Simulation summary

regular Si-Si bond with added H and OH near the interface of SiO2 on Si(001), 0.2 Å into the amorphous SiO2 from interface 2 | HISS (remark: one site in one model; a lower structure may be missing; its depth differs with its charge; not checked against measurements) | energy of the passivation reaction with H2 and O2 molecules as atom reservoirs, Fermi level at the mid-gap of Si, exothermic < 0: -2.91 eV | passivation reaction energy (negative if exothermic) from H2O (Fermi level at mid-gap of Si): -0.16 eV